{"compound": "RuAl", "space_group": "Pm-3m", "system": "S on Al's site near Al on Ru's site", "method": "r2SCAN + defect scattering theory", "remark": "not checked against measurements", "residual resistivity in the dilute limit [μΩ cm per at.%]": 10.8}
{"compound": "HfAl₃", "space_group": "I4/mmm, tetragonal", "system": "C interstitial next to a Hf vacancy defect (Cᵢ–Vac_Hf), D022 structure", "method": "RPBE + defect scattering theory", "remark": "not checked against measurements; probably only metastable against splitting into two defects", "residual resistivity in the dilute limit (averaged over directions) [μΩ cm per at.%]": 32.2}